## α-cristobalite SiO2(101) with 2.4 OSiMe3 and 2.4 OH per nm², F atom (in F2N; bonded to N; one of 2 alike) of reacted NF3 (split into CH3F2N (with CH3 from the slab, with no bond to the surface) and F (on Si)), coverage 0.61 per nm²
r2SCAN on r2SCAN+rVV10 geometries results
remark: one of several forms of this termination; other products may be lower
Bader charge of F (ground state): -0.37 e
Bader charge of F (with the core hole, counting its charge): 0.17 e
adsorbate's gain of Bader electrons with the core hole (which overstates the charge transfer): 0.26

## wurtzite AlN with 16.7% La on the cation sublattice, biaxially strained (-3%) (0001) film, single Al<sub>40</sub>La<sub>8</sub>N<sub>48</sub> SQS, coherent polarization reversal through the layered hexagonal phase
r2SCAN+rVV10 results
remark: not checked against measurements
switching barrier: 498.7 meV per formula unit
energy of the reversed state relative to the start, with the dopants left in place: 10.4 meV per formula unit
spontaneous polarization (half the charge switched along c): 136.1 μC/cm²

## wurtzite GaN co-doped with Zn (4.17% of cation sites) and Ge (4.17% of cation sites), zero stress, one Ga<sub>44</sub>Zn<sub>2</sub>Ge<sub>2</sub>N<sub>48</sub> special quasirandom structure (SQS), single-domain
DFT (PBEsol) results
remark: not checked against measurements
piezoelectric constant e33: 0.74 C/m²
piezoelectric constant e31: -0.43 C/m²
piezoelectric constant e15: -0.29 C/m²
piezoelectric constant e31,f of a clamped film: -0.61 C/m²

## MnP-type NiSi (Pnma, #62), C substituting for Si
DFT (PBEsol) results
remark: not checked against measurements
lowest principal value of the elastic dipole (positive if it expands the crystal): -8.9 eV
middle principal value of the elastic dipole (positive if it expands the crystal): -8.6 eV
highest principal value of the elastic dipole (positive if it expands the crystal): -3.0 eV

## a-InGaZnO<sub>4</sub> obtained at a quenching rate of 270 K ps⁻¹, H atom (neighbours Ga at 1.59 Å (which has 4 O); nearest O at 2.49 and 2.60 Å) at an O vacancy holding one H (charge -1; as H on metal; the missing O was bonded to 2 In and 2 Ga; nearest metals Ga at 1.8 Å, Ga at 2.3 Å, In at 2.5 Å, Zn at 3.4 Å and In at 3.5 Å)
HSE06 on r2SCAN geometries results
remark: such values missed their lab check, which had only other elements; a learned potential made the glass; the structure isn't a minimum in HSE06; it may ionize in a larger cell; metals trap two of the electrons, and in HSE06 such forms are almost never as stable as charge +1; includes a lasting rearrangement of the glass
quadrupole coupling C_Q of ²H: 0.060 MHz
field-gradient asymmetry η: 0.15

## gas-phase dissociation WCl5(OMe2)⁺ → WCl5 + Me2O⁺
ωB97M-V//ωB97X-D3(BJ) results
remark: not checked against measurements; far from the other functionals
dissociation energy at 0 K: 2.31 eV

## gas-phase reaction Co(acac)2 + AlH<sub>3</sub> → CoH(acac) + AlH<sub>2</sub>(acac), acac: acetylacetonate
PW6B95-D3(BJ)//ωB97X-D3(BJ) results
remark: not checked against measurements
reaction enthalpy at 298 K: -69.9 kJ/mol

## gas-phase electron-impact dissociative ionization SbOBr + e⁻ → O⁺ + SbBr + 2e⁻
CCSD(T)//ωB97X-D3(BJ) results
remark: not checked against measurements
thermochemical threshold energy at 0 K: 17.99 eV